When the (5 4 -1) surface of tungsten in Im-3m, No. 229 (non-reconstructed, misoriented from the (110) plane) is calculated with PBEsol (remark: not checked against measurements), the work function is 4.70 eV. We ran r²SCAN-D4//ωB97X-D3(BJ) on the Cl-loss channel forming TaCl3(NH2)⁻ in DEA to gaseous TaCl4(NH2) (remark: not checked against measurements) and found that its thermochemical threshold energy at 0 K is 2.79 eV. When a Cr_Te center in α-tellurium dioxide (chemical potentials referenced to the elemental phases) is calculated with r²SCAN with HSE06 band edges (remark: not checked against measurements), the formation energy with Fermi level in mid gap is -1.97 eV and the most stable charge with Fermi level in mid gap is -1 e. When an In atom (bonded to 6 O; 2.92 Å from the defect) at interstitial H (charge -1; as a hydroxyl; nearest metals In at 2.6 Å, In at 2.7 Å, In at 2.7 Å, In at 2.8 Å and In at 2.9 Å) in amorphous In-Ga-Zn oxide (In:Ga:Zn = 10:1:1) is calculated with r2SCAN (remark: such values missed their lab check, which had only other elements; a learned potential made the glass; it may ionize in a larger cell; metals trap two of the electrons, and in HSE06 such forms are almost never as stable as charge +1), the quadrupole coupling C_Q of ¹¹⁵In is 284 MHz and the field-gradient asymmetry η is 0.66. We ran r2SCAN on a free-standing 0.84 nm thick (001) film of nickel monosilicide in Pnma, No. 62 (12 atomic planes, both surfaces ending in Si 0.59 Å above the adjacent Ni plane as cut, ordered H overlayer adsorbed on the upper surface at 5.9 atoms nm⁻², current in the [010] direction at 300 K, from atomic-sphere projections) and found that its share of the ballistic conductance (layer 6 from the top, Ni) is 12.9 %, its share of the ballistic conductance (layer 7 from the top, Ni) is 11.5 %, its share of the ballistic conductance (layer 8 from the top, Si) is 3.3 %, its share of the ballistic conductance (layer 9 from the top, Si) is 3.0 %, its share of the ballistic conductance (layer 10 from the top, Ni) is 11.2 % and its share of the ballistic conductance (layer 11 from the top, Ni) is 15.4 %. When the reaction [C4H9S]* + Hf(NEtMe)4 → NEtMe* + [C4H9S]Hf(NEtMe)3 (Hf(NEtMe)4 = tetrakis(ethylmethylamido)hafnium) at a full inhibitor layer of butanethiol (bound by BuSH + OH* → C4H9S* + H2O; 3.3 per nm²), less one molecule per cell, on a-HfO2 (6.7 OH/nm²) (1.19 nm² periodic slab model) is calculated with HSE06-D3(BJ)//r²SCAN+rVV10 (remark: not checked against measurements; one patch of a glass that a learned potential made), the reaction energy (from the separated reactants to the adsorbed products) is 0.30 eV. We ran rev-vdW-DF2 on subsurface oxygen occupying an interstitial position in Si-terminated NiSi2(111) (2.0 × 10¹⁴ O atoms/cm², most stable position down to a depth of 2.58 Å) and found that its vibrational frequency of O in the fixed host (lowest of three modes) is 203 cm⁻¹, its vibrational frequency of O in the fixed host (middle of three modes) is 624 cm⁻¹ and its vibrational frequency of O in the fixed host (highest of three modes) is 713 cm⁻¹. When the recoil ejection of Al from the surface of bare α-Al2O3(0001) (kick 25° from the outward normal at a random open azimuth to the Al atom, which has 3 Al-O bonds to the surface and is outermost, 1.37 nm² cell at 0 K, one trajectory after a recoil of 18.42 eV) is calculated with r²SCAN molecular dynamics, the gain in potential energy (at 5.58 fs) is 1.94 eV, the gain in potential energy (at 10.81 fs) is 5.19 eV, the gain in potential energy (at 16.75 fs) is 7.98 eV, the gain in potential energy (at 23.59 fs) is 10.05 eV, the gain in potential energy (at 31.2 fs) is 11.64 eV and the gain in potential energy (at 41.18 fs) is 12.96 eV. We ran LAK on r²SCAN geometries on an O atom (bonded to 3 In; to 3 In and 1 Zn without the defect; 2.49 Å from the defect) at interstitial H (charge -1; as H on metal; nearest metals Zn at 1.6 Å, Zn at 1.8 Å, In at 2.9 Å, Zn at 3.0 Å and In at 3.3 Å) in amorphous indium gallium zinc oxide with an atomic ratio of In:Ga:Zn = 1:1:4 (remark: such values missed their lab check; a learned potential made the glass; usually not the lowest form at this charge) and found that its quadrupole coupling C_Q of ¹⁷O is 4.15 MHz. When a 2-atom Rh cluster on bare α-MoO3(010) (lowest form found, unreacted with the surface) is calculated with rev-vdW-DF2 (remark: the same calculation in r2SCAN+rVV10 missed its lab check), the binding energy per atom against isolated adatoms (positive if bound) is 0.29 eV, the energy to detach one atom as an isolated adatom is 0.58 eV, the energy per atom relative to the bulk metal is 2.06 eV and the binding energy per atom against free atoms (positive if bound) is 4.05 eV. When the reaction Et2S → C2H5S* + C2H5* (Et2S = diethyl sulfide) on bare Mo(110) (1.12 nm² cell) is calculated with rev-vdW-DF2//r²SCAN+rVV10 (remark: r2SCAN+rVV10 missed its lab check on barriers), the activation barrier (from the adsorbed state) is 0.76 eV and the transition-state energy (relative to the separated reactants) is -1.37 eV. We ran r²SCAN+rVV10 on the reaction O-H* + SiH3(nBu) → O-SiH2(nBu)* + H2 (SiH3(nBu) = butylsilane) on a-SiO2 (4.1 OH/nm²) (1.45 nm² periodic slab model) (remark: not checked against measurements; one patch of a glass that a learned potential made; the slab has a lower form) and found that its reaction energy (from the separated reactants to the adsorbed products) is -1.36 eV, its reaction energy (from the separated reactants to the separated products) is -1.33 eV and its desorption energy of the gaseous product is 0.03 eV. When wurtzite-type Al0.67Sc0.33N containing Ti at 6.25% of cation sites and charge-balancing cation vacancies at 2.08% of cation sites (fully relaxed, single Al28Sc16Ti3N48 SQS, single domain) is calculated with PBEsol (remark: not checked against measurements), the piezoelectric constant e33 is 3.50 C/m², the piezoelectric constant e31 is -0.82 C/m², the piezoelectric constant e15 is -0.14 C/m² and the piezoelectric constant e31,f of a clamped film is -4.12 C/m². When Ti on Ta's site in Ta in Im-3m is calculated with RPBE (remark: the same calculation in PBEsol missed its lab check), the isotropic principal value of the elastic dipole (positive if it expands the crystal) is -1.2 eV. We ran r2SCAN on interstitial H in non-crystalline Ga-Zn oxide of metal ratio Ga:Zn = 1:5 (charge +1, H bonded to an O whose Zn neighbours lie at 1.92, 2.07, 2.09 Å, next O at 1.76 Å from the H) (remark: a learned potential made the glass; this method's wavenumbers just missed their lab check) and found that its harmonic O-H stretch wavenumber is 3135 cm-1, its O-H bond length is 0.997 Å and its Bader charge of H is 0.62 e. We ran HSE06+rVV10 on r²SCAN+rVV10 geometries on one Ag atom on free-standing monolayer h-BN with a six-atom hole (one ring) (remark: the same calculation in r2SCAN+rVV10 missed its lab check) and found that its binding energy (at its deepest site, against the free atom, positive if bound) is 3.06 eV and its energy relative to an adatom on the pristine sheet (at its deepest site) is -2.88 eV. We ran PBE0-D3(BJ)/SMD//B3LYP-D4 with no outer waters on the aqueous conversion of [MoF(OH)4(H2O)]⁻ (distorted octahedral, triplet) to [MoOF(OH)2(H2O)]⁻ (trigonal bipyramidal, singlet) (balanced by liquid water) (remark: not checked against measurements) and found that its standard Gibbs energy change at 25 °C is 31.9 kJ/mol. We ran B2GP-PLYP-D3(BJ)//ωB97X-D3(BJ) on dissociative ionization of gas-phase TaHCl3 by electron impact to give TaCl3⁺ + H + 2e⁻ (remark: not checked against measurements) and found that its thermochemical threshold energy at 0 K is 10.28 eV. When H interstitial near the o-Hf0.5Zr0.5O2(100)/a-SiO2 interface (4.1 Å into the orthorhombic Hf0.5Zr0.5O2 from interface 1, bonded to 1 O at charge +1, bonded to 1 Hf + 1 Zr at charge -1) is calculated with r2SCAN (remark: one site in one model; a metastable level in HSE06; the H stays a proton, with its electrons on the stack's own atoms; the same calculation in HSE06 missed its lab check), the transition level above valence band of orthorhombic Hf0.5Zr0.5O2 (+1/0) is 4.33 eV and the transition level above valence band of orthorhombic Hf0.5Zr0.5O2 (0/-1) is 1.80 eV. When Hf0.5Zr0.5O2 (polar orthorhombic Pca2₁) doped with Gd on 6.25% of the cation sublattice and charge-balanced by vacancies on 1.56% of O sites ((001) film, -3% epitaxial strain, one Hf15Zr15Gd2O63 SQS supercell) is calculated with LDA (remark: not checked against measurements), the mean static permittivity (at fixed strain) is 22.0, the static permittivity normal to the film (at fixed strain) is 25.3, the mean optical permittivity is 5.30, the static permittivity along the long axis a (at fixed strain) is 18.5, the static permittivity along b (at fixed strain) is 22.4 and the static permittivity along the polar axis c (at fixed strain) is 25.3. When one impact of a neutral 6.8 eV Xe atom on uncovered Pt(111) substrate (incidence angle 30° from the surface normal, impact parameters 0.68 and 1.95 Å to two top-layer Pt atoms, slab at 0 K, depth measured from the topmost host atom, positive inward) is calculated with r²SCAN molecular dynamics (remark: one trajectory, not a mean), the kinetic energy of the slab (at 132.2 fs) is 2.47 eV, the kinetic energy of the slab (at 168.2 fs) is 2.35 eV, the kinetic energy of the slab (at 204.2 fs) is 1.67 eV, the kinetic energy of the slab (at 240.2 fs) is 1.60 eV, the kinetic energy of the slab (at 276.2 fs) is 1.66 eV and the kinetic energy of the slab (at 312.2 fs) is 1.95 eV. We ran PBEsol on HSE06 geometries on the model's only N atom bonded to two Ga, one Al and one H in the Al0.25Ga0.75N in a stack of Al2O3 film on the Al0.25Ga0.75N(0001) substrate (remark: atoms' shifts narrowly missed their lab check; one small model of the interface; the glass has partly ordered) and found that its initial-state N 1s binding-energy shift (relative to the mean line inside the Al0.25Ga0.75N) is 0.22 eV. We ran r²SCAN ΔSCF on a Ti atom (bonded to 5 N at 1.94 to 2.15 Å; 2.3 Å from the defect's centre; in the electrode's outer plane) at an O vacancy (2.0 Å into the monoclinic HfO2(010) from the electrode's outer plane) in a stack of (010)-oriented monoclinic HfO2 between two (001)-oriented TiN electrodes with O added at an areal density of 3.7 nm⁻² (remark: atoms' shifts narrowly missed their lab check; one small model of the interface; a lower structure may be missing) and found that its core-level Ti 2p3/2 binding energy (from the Fermi level, calibrated to one measured line) is 455.13 eV and its core-level Ti 2p binding-energy shift (relative to the mean line inside the electrode without the defect) is 0.16 eV. We ran PBEsol on polar orthorhombic (Pca21) HfO2 with Si on 3.12% of the cation sites and Ti on 3.12% of the cation sites (stress-free, one quasi-random Hf30SiTiO64 cell, single domain, axis 1 the long one and 3 along the polarization as counted from fluorite) (remark: not checked against measurements) and found that its elastic constant C44 is 81 GPa, its elastic constant C55 is 68 GPa and its elastic constant C66 is 111 GPa.